DFT results

Crystal & Case & Theory & Remark & Result \\
\hline
SiO2 on 4H-SiC(11-20) & C atom (bonded to 1 C at 1.58 Å and 3 Si at 1.89 to 1.96 Å; 1.7 Å from the defect's centre; 3.7 Å into the 4H-SiC from the interface) at a Si vacancy (charge -1; spin moment 1 μB; 2.2 Å into the 4H-SiC from the interface) in a stack & PBEsol ΔSCF on HSE06 geometries & atoms' shifts narrowly missed their lab check; one small model of the interface; includes a wider rearrangement of the stack; atoms move off their sites & ΔE$_{init}$(C 1s) relative to the mean binding energy inside defect-free 4H-SiC 0.47 eV; C 1s binding energy shift due to final-state effects, relative to the average inside the 4H-SiC with the defect absent -0.02 eV \\
(101) face of alpha-cristobalite SiO$_2$ carrying 4.9 hydroxyls per square nanometre as single silanols & C atom (in C10H28GeO2SbSi2; bonded to 3 H and Si; one of 6 alike) of the adsorbed product of the step O-Ge(OEt)3* + Sb(SiMe3)3 → O-Ge(OEt)2(Sb(SiMe3)2)* + SiMe3(OEt) (earlier: Ge(OEt)4 binds at O-H and loses OEt as EtOH), adsorbate coverage of 0.61 per nm² & r²SCAN ΔSCF on r²SCAN+rVV10 geometries & not checked against measurements; the product may have lower forms & initial-state part of the C 1s shift (relative to C bonded to 3 H and Si in gaseous Sb(SiMe3)3) 0.76 eV \\